{"compound": "CaF6Mn", "space_group": "Fm-3m, no. 225", "method": "DFT-PBEsol", "lowest q = 0 optical phonon frequency ν_opt (minus sign if imaginary) [1/cm]": -31.00}
{"compound": "Ti3Co3IrAl", "space_group": "C2221", "method": "PET-OMat-S (machine-learned potential)", "lowest q = 0 optical phonon frequency ν_opt (minus sign if imaginary) [1/cm]": 120.5}
{"compound": "CSe2Sn6", "space_group": "C2/m, no. 12", "method": "PET-OMat-S (machine-learned potential)", "lowest q = 0 optical phonon frequency ν_opt (minus sign if imaginary) [1/cm]": 27.40}
{"compound": "Sc2PbSb", "space_group": "Cmcm", "method": "MACE-MPA-0 (machine-learned potential)", "lowest q = 0 optical phonon frequency ν_opt (minus sign if imaginary) [1/cm]": 26.93}